Calculated properties

Task: estimate the r2SCAN result for interstitial O at the Σ3 (111)[1-10] symmetric tilt grain boundary in fluorite NiSi2 (most stable interstitial site, one solute atom per 0.88 nm²) (remark: not checked against measurements).
Answer: segregation energy from an interstitial site in bulk NiSi2 (negative if bound) -1.72 eV

Q: What does RPBE give for interstitial F at the metastable form of the coincidence interface of Si-terminated NiSi2(111) with O-terminated α-quartz SiO2(0001) (one solute atom per 0.88 nm², matched at 7:4 surface cells, rotated by 19.1°, SiO2 strained by 2.4% and 2.4%) (remark: not checked against measurements; an idealized interface, with no sites tried inside the SiO2; the partner has distorted; the clean interface may be only metastable)?
A: The segregation energy from an interstitial site in bulk NiSi2 (negative if bound) (most stable site) is -3.61 eV.